With HSE, we obtain for the In_Ga–Zn_Ga center in gallium mononitride (charge 0, spin 1/2, about Cs symmetry, nucleus: Ga with 4 N at 1.94 to 1.96 Å, 1.94 Å from the atom with the most spin) (remark: the isotropic part lacks core polarization) an isotropic hyperfine parameter a(⁶⁹Ga) of -71.5 MHz and a Ga-69 dipolar hyperfine constant A_dip (A∥ = A_iso + 2A_dip) of -0.85 MHz.